CoNiRu in P3m1
functional: PBEsol
heat of formation: 0.2 eV atom⁻¹

TiSn$_{3}$S$_{6}$Se$_{2}$ in R$\bar{3}$m
functional: r2SCAN
heat of formation: -0.7 eV atom⁻¹